DFT-PBEsol gives Al₂NiSr (Cmcm, #63) a bulk modulus of 59 GPa.
DFT-r2SCAN gives Ba2Pt2Ga2SnPbGe2 (C2) a bulk modulus of 69 GPa.
DFT-PBEsol predicts that Hf₃Sc₂YN₆ (C2/m, #12) has a bulk modulus of 236 GPa.
DFT-PBEsol predicts that Zn₆AuCu₂Ta₃ (Cmmm, #65) has a bulk modulus of 156 GPa.
DFT-r2SCAN predicts that Ti₂B (C2/m, #12) has a bulk modulus of 159 GPa.
PET-OMAD-S (machine-learned potential) gives ordered SnSi₂.₅Ge₀.₅C (Cm, #8) a bulk modulus of 86 GPa.
DFT-PBEsol predicts that Ti2MoFe (P4/mmm) has a bulk modulus of 196 GPa.
SevenNet-l3i5 (machine-learned potential) gives Ba3Cu6Si2Ge (C2/m) a bulk modulus of 57 GPa.
DFT-PBEsol predicts that GaCo₃Fe₂ (P3̄m1, #164) has a bulk modulus of 214 GPa.
vdW-DF3-opt2 predicts that CsHBr₂ (I4/mcm, #140) has a bulk modulus of 13 GPa.
SevenNet-0 (machine-learned potential) predicts that RuTiZr₂N₄ (P2₁/m, #11) has a bulk modulus of 192 GPa.
SevenNet-l3i5 (machine-learned potential) predicts that CuAgCs₂BrCl₅ (Fmm2, #42) has a bulk modulus of 14 GPa.
PET-OMat-S (machine-learned potential) predicts that MgHfZn2 (Fm-3m) has a bulk modulus of 82 GPa.
DFT-HSE06 gives ordered Sn₀.₂₅Ge₀.₇₅Se₂ (C2, #5) a bulk modulus of 16 GPa.
PET-OMat-S+D3(BJ) (machine-learned potential) predicts that SbAsSSe2 (Cm) has a bulk modulus of 34 GPa.
PET-OMAD-S (machine-learned potential) gives Ir₅Ti₄Sc (P4/mmm, #123) a bulk modulus of 207 GPa.
DFT-HSE06 predicts that La2PoTe (P4/mmm) has a bulk modulus of 56 GPa.
DFT-r2SCAN gives Zn2HgS3 (Cmc21) a bulk modulus of 71 GPa.
SevenNet-l3i5 (machine-learned potential) predicts that Al₄NiCu₃Rh₄ (Amm2, #38) has a bulk modulus of 79 GPa.
DFT-r2SCAN predicts that NiGaO3 (R-3) has a bulk modulus of 220 GPa.
PET-OMat-S (machine-learned potential) predicts that CrPt5 (P-62m) has a bulk modulus of 219 GPa.
MACE-MPA-0+D3(BJ) (machine-learned potential) predicts that ordered Mg₀.₄Zn₀.₆S (C2, #5) has a bulk modulus of 71 GPa.
SevenNet-l3i5 (machine-learned potential) predicts that FeYGe (I4/mmm, #139) has a bulk modulus of 89 GPa.
DFT-r2SCAN predicts that CuYSTe (P2₁/c, #14) has a bulk modulus of 66 GPa.